Crystal, Symmetry, Case, Theory, Result
Zn3Se2Te, "I-4m2, no. 119", uniaxially strained by +3% along [100], WC+SOC, hole effective mass (harmonic mean over directions) 0.141 m₀
Mn2Mg2S3Se, "R3m, no. 160", in the unit cell of Mg2Cd2S3Se, DFT-r2SCAN, hole effective mass (harmonic mean over directions) 0.517 m₀; maximum local spin moment 4.474 μ_B